Task: estimate the GGA-PBE result for AgCu5I6 (Pm).
Answer: minimum first-shell distance around I 2.622 Å and longest I–neighbour distance in the first coordination sphere 2.826 Å

Q: What does PBE+D3(BJ) give for AuInI4 (C2/m)?
A: The minimum first-shell distance around I is 2.921 Å and the longest I–neighbour distance in the first coordination sphere is 3.151 Å.